formula & space group & case & theory & strain perpendicular to the (0001) plane [%] \\
\hline
trigonal GaIn5PAs5 & No. 156 & biaxially strained by -1.5% in the (0001) plane & DFT-PBEsol & 0.896 \\
MoReS3Se & P3m1 & -1.5% biaxial strain in the (0001) plane & PBE+D3(BJ) & 1.234 \\
hexagonal InS & No. 187 & biaxially strained by +3% in the (0001) plane & PBE+D3(BJ) & -2.449 \\
hexagonal HfBaSi3O9 & No. 188 & biaxially strained by -0.8% in the (0001) plane & DFT-r2SCAN & 0.666 \\
InGaAlN3 & P3m1 & +0.75% biaxial strain in the (0001) plane & DFT-PBEsol & -0.426 \\
trigonal AlIn5P4As2 & No. 156 & biaxially strained by -3% in the (0001) plane & DFT-r2SCAN & 1.579 \\
trigonal GaIn3Te2Se2 & No. 156 & biaxially strained by +2% in the (0001) plane & PBE+D3(BJ) & -1.727 \\
2H-WSe2 & - & biaxially strained by +1.2% in the (0001) plane & PBE+D3(BJ) & -0.449 \\